Simulation summary

CdTe (cadmium(II) telluride), V_Te–V_Te complex, charge +2, atom: Te with 4 Cd at 2.78 to 2.92 Å, 4.6 Å from the defect | PBEsol ΔSCF on r²SCAN geometries (remark: such values missed their lab check, which had only other elements) | change in tellurium 3d binding energy from its perfect-crystal value: 0.70 eV